DFT results

crystal & system & theory & remark & ΔRA relative to the clean boundary [fΩ m²] & specific resistance [fΩ m²] & mean electron reflectance with the (3 -4 0) grain as the incident side [%] & mean electron reflectance with the (2 -11 10) grain as the incident side [%] & area-normalized Landauer conductance [×10¹⁵ S/m²] \\
\hline
S-decorated asymmetric Σ75 (3 -4 0)/(2 -11 10) grain boundary (52.2°) in bcc Mo & lowest-energy structure located, 5.37 solutes per nm² & r2SCAN + Landauer transport & this method missed its lab check on pure metals' clean boundaries; the solute changed the boundary's structure; a lower structure may exist & 0.272 & 1.22 & 59.2 & 58.6 & 0.4840 \\